Computed values

[HSE06] PbCd2S3 in Pmn21, #31: calculated minimum direct band gap = 2.43 eV
[r²SCAN] Au4Ge5P3 in P1, #1: formation energy = -0.1 eV/atom
[r2SCAN+rVV10] LaY2O4 in R-3m, #166: formation energy = -3.6 eV/atom
[r²SCAN] Nb2PSe2 in R3m, #160: K0 = 44 GPa